Task: estimate the r²SCAN result for ScHfCoCu [F$\bar{4}$3m].
Answer: interband ε$_{2}$ at 3 eV 9.4 and interband ε$_{2}$ at 5 eV 10

Q: What does r²SCAN give for MnIr$_{3}$ [Pm$\bar{3}$m]?
A: The interband ε$_{2}$ at 3 eV is 22 and the interband ε$_{2}$ at 5 eV is 7.4.

Q: What does r²SCAN give for NiCu$_{3}$Al$_{6}$ [P3m1]?
A: The interband ε$_{2}$ at 0.5 eV is 29, the interband ε$_{2}$ at 0.75 eV is 10, the interband ε$_{2}$ at 1 eV is 13, the interband ε$_{2}$ at 1.25 eV is 18, the interband ε$_{2}$ at 1.5 eV is 17 and the interband ε$_{2}$ at 2 eV is 24.

Task: estimate the r²SCAN result for TiPd4Au [Cmme].
Answer: interband ε$_{2}$ at 3 eV 19 and interband ε$_{2}$ at 5 eV 5.0

Q: What does r²SCAN+rVV10 give for La2IrTe [R3m]?
A: The interband ε$_{2}$ at 0.5 eV is 7.5, the interband ε$_{2}$ at 0.75 eV is 19, the interband ε$_{2}$ at 1 eV is 7.8, the interband ε$_{2}$ at 1.25 eV is 5.6, the interband ε$_{2}$ at 1.5 eV is 3.8 and the interband ε$_{2}$ at 2 eV is 11.

Q: What does r²SCAN give for Ba$_{2}$AgAu$_{2}$ [Immm]?
A: The interband ε$_{2}$ at 0.5 eV is 31, the interband ε$_{2}$ at 0.75 eV is 24, the interband ε$_{2}$ at 1 eV is 22, the interband ε$_{2}$ at 1.25 eV is 19, the interband ε$_{2}$ at 1.5 eV is 20 and the interband ε$_{2}$ at 2 eV is 11.

Task: estimate the r²SCAN result for Ac$_{2}$Ir$_{5}$B$_{4}$ [Fmmm].
Answer: interband ε$_{2}$ at 3 eV 13 and interband ε$_{2}$ at 5 eV 9.8

Q: What does r²SCAN give for Ag$_{3}$Hf$_{3}$S$_{8}$ [R$\bar{3}$m]?
A: The interband ε$_{2}$ at 3 eV is 10 and the interband ε$_{2}$ at 5 eV is 5.0.

Task: estimate the r²SCAN result for BaCu2As2 [P4/nmm].
Answer: interband ε$_{2}$ at 0.5 eV 47, interband ε$_{2}$ at 0.75 eV 28, interband ε$_{2}$ at 1 eV 9.4, interband ε$_{2}$ at 1.25 eV 6.3, interband ε$_{2}$ at 1.5 eV 5.4 and interband ε$_{2}$ at 2 eV 3.8

Q: What does r²SCAN give for BaIn$_{8}$ [I4/mmm]?
A: The interband ε$_{2}$ at 3 eV is 8.2 and the interband ε$_{2}$ at 5 eV is 2.0.

Task: estimate the r²SCAN result for Y$_{8}$Ge$_{5}$P [I$\bar{4}$].
Answer: interband ε$_{2}$ at 3 eV 10 and interband ε$_{2}$ at 5 eV 8.8

Q: What does r²SCAN give for Sr4Zn3In [Pmm2]?
A: The interband ε$_{2}$ at 0.5 eV is 47, the interband ε$_{2}$ at 0.75 eV is 30, the interband ε$_{2}$ at 1 eV is 24, the interband ε$_{2}$ at 1.25 eV is 21, the interband ε$_{2}$ at 1.5 eV is 13 and the interband ε$_{2}$ at 2 eV is 6.5.